compound & symmetry & functional & result \\
\hline
In$_3$Al$_3$PSb$_5$ & P3m1, no. 156 & MACE-MPA-0 (machine-learned potential) & bulk modulus 48 GPa \\
MgNiP & P4/nmm, no. 129 & PET-OMAD-S (machine-learned potential) & volume 13.9 Å³ per atom \\
W2Co3Cu & R-3m & DFT-PBEsol & density of states within about 0.2 eV of the Fermi level 1.308 states/eV per atom; spin polarisation near the Fermi level -11.74 %; shear modulus (Hill average) 142.2 GPa; Young's modulus (Hill average) 367.2 GPa; elastic constant C11 508.5 GPa; elastic constant C12 201.5 GPa \\
wolframite-type ScNbO$_4$ & - & DFT (LDA) & formation energy -3.50 eV per atom \\